{"compound": "scandium vanadate", "space_group": "P2/c", "method": "MS1", "average electron effective mass [mₑ]": 3.13}
{"compound": "Sc₄Pd₂AuGa", "space_group": "R3̄m", "method": "MS1", "remark": "doubtful: it includes the strain energy of another functional's geometry", "formation energy per atom [eV atom⁻¹]": -0.90}
{"compound": "(110) MgLa₂ surface", "space_group": "P4/mmm", "system": "5.3 Å film", "method": "SG4", "E_vac − E_F [eV]": 3.02}
{"compound": "TaCuZn₂", "system": "(110)-oriented film, about 8 Å thick, with Co for the outermost Cu", "method": "DFT-PBEsol", "electronic density of states near the Fermi level (within about 0.2 eV) [states/eV per atom]": 0.757, "spin polarisation in the vicinity of the Fermi level [%]": -33.82, "maximum local spin moment [μB]": 1.230}
{"compound": "(110) NiCu₄ surface", "space_group": "I4/m", "system": "4.0 Å film", "method": "DFT-r2SCAN", "E_vac − E_F [eV]": 4.50}
{"compound": "LaRu₂NiGa₄", "space_group": "R3̄m", "method": "DFT-PBEsol", "remark": "without LO-TO splitting", "highest phonon wavenumber at q = 0 (without LO–TO splitting) [1/cm]": 235}
{"compound": "MgHg₂S₃", "space_group": "Cmc2₁", "method": "DFT-r2SCAN", "V/N [Å^3/atom]": 24.9}
{"compound": "Zr₄Os", "space_group": "P1̄", "method": "DFT-HSE06", "V/N [Å^3/atom]": 20.8}
{"compound": "ScPdZn₄", "space_group": "F4̄3m", "system": "neutral antisite Pd on the Sc sublattice, 24-atom cell", "method": "DFT-PBEsol", "remark": "doubtful", "electronic density of states near the Fermi level (within about 0.4 eV) [states/eV per atom]": 0.436}
{"compound": "Zr₄SnSiGe₂", "space_group": "Cm", "method": "DFT-r2SCAN", "V/N [Å^3/atom]": 19.5}
{"compound": "anti-ThCr2Si2-type La₂BiO₂", "system": "B-for-O substitution, 10% B", "method": "HSE12s", "electronic density of states near the Fermi level (within about 0.4 eV) [states/eV per atom]": 0.163}
{"compound": "(100) Fe₅Co₃ surface", "space_group": "I4/mmm", "system": "4.0 Å film", "method": "DFT-PBEsol", "calculated energy gap [eV]": 0.00}
{"compound": "(110) FeNi₅ surface", "space_group": "P4/mmm", "system": "6.9 Å film", "method": "r2SCAN+rVV10", "electronic density of states near the Fermi level (within about 0.2 eV) [states/eV per atom]": 1.064, "spin polarisation in the vicinity of the Fermi level [%]": -69.39, "maximum local spin moment [μB]": 3.325}
{"compound": "CsB₃H₃", "space_group": "Fm3̄m", "system": "neutral Cs vacancy, 28-atom cell, from the pure elements", "method": "WC", "remark": "doubtful: it includes the strain energy of another functional's geometry", "defect formation enthalpy ΔH_f [eV]": 4.22}
{"compound": "HfSn₂S₂Se₄", "space_group": "P3m1", "system": "P-for-S substitution (next to 3 Hf), 1 in 8", "method": "r2SCAN+D3(BJ)", "lattice parameter along the a axis [Å]": 3.754, "lattice constant c [Å]": 18.27, "mean dopant–neighbour distance over the 3 closest atoms [Å]": 2.555, "lattice volume change on a per-atom basis [%]": -0.809}
{"compound": "InAl₂BP₄", "space_group": "Pm", "system": "neutral P vacancy (site 4 of 4), 32-atom cell, from the pure elements", "method": "DFT-r2SCAN", "defect formation enthalpy ΔH_f [eV]": 2.03}
{"compound": "(100) YFeCrSi₂ surface", "space_group": "I4̄m2", "system": "7.7 Å film", "method": "DFT-PBEsol", "average nearest-neighbor distance [Å]": 2.436, "z_max − z_min of the slab's atomic positions [Å]": 5.900, "minimum nearest-neighbour distance [Å]": 2.285}
{"compound": "ZrVMn4", "space_group": "F-43m", "system": "neutral Mn vacancy, 24-atom cell", "method": "DFT-r2SCAN", "remark": "doubtful", "mean radial displacement of the defect's first coordination shell (positive outward) [Å]": -0.080, "max. displacement of host atoms [Å]": 0.136}
{"compound": "Ni₅Ga₂Sb", "space_group": "I4/mmm", "method": "SevenNet-0 (machine-learned potential)", "formation energy per atom [eV atom⁻¹]": -0.29}
{"compound": "Fe3GeTe2", "space_group": "P63/mmc", "system": "neutral Fe vacancy (10-fold site), 36-atom cell", "method": "N12", "electronic density of states near the Fermi level (within about 0.4 eV) [states/eV per atom]": 0.910, "spin polarisation in the vicinity of the Fermi level [%]": -25.12, "total magnetization of the cell [μB]": 33.14, "maximum local spin moment [μB]": 2.474}
{"compound": "BaZn₃P₃", "space_group": "Pm3̄n", "method": "vdW-DF", "electronic density of states near the Fermi level (within about 0.4 eV) [states/eV per atom]": 0.180}
{"compound": "YZr2Cu9", "space_group": "R-3m", "system": "neutral Cu vacancy (site 3 of 3), 36-atom cell", "method": "HSE03", "remark": "doubtful: the average over energy may be far from the value at the Fermi level itself, and can even change the other way", "electronic density of states near the Fermi level (within about 0.4 eV) [states/eV per atom]": 0.564}
{"compound": "C54 RuAl₂", "system": "Cd-for-Ru substitution, 1 in 8", "method": "PET-OMAD-S (machine-learned potential)", "substitutional energy [eV]": 3.69}
{"compound": "Ta₄MoSi₃C₈", "space_group": "P3m1", "system": "neutral C vacancy (site 4 of 8), 48-atom cell", "method": "HSE12s", "electronic density of states near the Fermi level (within about 0.4 eV) [states/eV per atom]": 0.333}